crystal	system	theory	remark	result
interstitial H in amorphous In-Al-Zn oxide (In:Al:Zn = 3:1:2)	154-atom sample no. 1, Fermi level at the conduction band minimum, against ½H2	HISS	a learned potential made the glass; not checked against measurements; includes a lasting rearrangement of the glass	formation energy at the most stable site (charge -1, as a hydroxyl beside two trapped electrons) -0.35 eV
H at an interstitial site in low-density amorphous InGaZnO₄, ρ = 4.75 g cm⁻³	model 3 (168 atoms/cell), Fermi level at EC, reservoir ½H₂	HSE06 (relaxed in HSE06)	a learned potential made the glass; not checked against measurements	formation energy at the most stable site (charge -1, as a hydroxyl beside two trapped electrons) -0.32 eV
H interstitial in amorphous Sn-Zn-O (Sn:Zn = 1:2)	model 2 (154 atoms/cell), Fermi level at EC, reservoir ½H₂	HSE06 (relaxed in HSE06)	a learned potential made the glass; not checked against measurements	formation energy at the most stable site (charge -1, counting only the hydride at -1) 0.15 eV; formation energy at the most stable site (charge -1, as a hydroxyl beside two trapped electrons) -0.64 eV
interstitial H in amorphous In-Ga-Sn oxide (In:Ga:Sn = 4:1:1)	155-atom sample no. 4, Fermi level at the conduction band minimum, against ½H2	HISS	a learned potential made the glass; not checked against measurements	formation energy at the most stable site (charge +1) -1.37 eV; formation energy at the most stable site (charge -1, counting only the hydride at -1) 0.53 eV